Compound & Space group & Case & Method & Remark & Result \\
\hline
SrCuSb & P63/mmc & - & DFT (LDA) & doubtful: the average over energy may be far from the value at the Fermi level itself, and can even change the other way & average DOS within approximately ±0.4 eV of the Fermi level 0.206 states/eV per atom \\
ZrSnS4 & No. 74 & - & DFT-PBE & - & electron band mass 0.50 m_0 \\
In6As5Sb & No. 156 & - & DFT (r2SCAN) & - & lattice constant a 4.362 Å; lattice constant c 21.57 Å \\
C11b Cr2Al & I4/mmm & (110) surface, 6.2 Å film & DFT (LDA) & doubtful & average DOS within approximately ±0.2 eV of the Fermi level 0.837 states/eV per atom \\
Bi3SbSe3Te3 & - & arsenic dopant on a selenium site (next to 3 Bi) in a sheet, substituted fraction x = 1/6 & DFT-PBE & - & substitution energy E_sub 1.49 eV \\
TaCrC2(11-20) surface & No. 187 & film thickness 7.2 Å & DFT-PBE & doubtful & theoretical band gap 0.00 eV \\
SrCaMo2O8 & No. 82 & - & SevenNet-l3i5 (machine-learned potential) & - & Hill-averaged shear modulus G_H 28.05 GPa; Hill-averaged Young's modulus 73.68 GPa; C11 111.9 GPa; C12 49.82 GPa; C13 44.13 GPa; C33 95.53 GPa \\
Zr2Ta3 & R-3m & neutral Zr vacancy, 35-atom cell, Zr-rich & DFT-PBE & doubtful: it includes the strain energy of another functional's geometry & defect formation energy -0.11 eV \\
fluorite-type cobalt disilicide(111) surface & No. 225 & film thickness 15.3 Å & DFT (r2SCAN) & - & surface formation energy 1.65 J m⁻² \\
Ge4SSeTe2 & No. 6 & freestanding sheet, 2 ML & rev-vdW-DF2 & doubtful & ionization potential 4.50 eV \\
rutile GeO2 & P42/mnm & N substituting for O, 1 in 16 & optB88-vdW & - & total magnetic moment per cell 1 Bohr magnetons; maximum atom-resolved spin moment 0.726 Bohr magnetons \\
gray arsenic & No. 166 & neutral arsenic vacancy, 32-site supercell, all Δμ = 0 relative to the elemental phases & PBE+D3(BJ) & - & defect formation energy 1.66 eV \\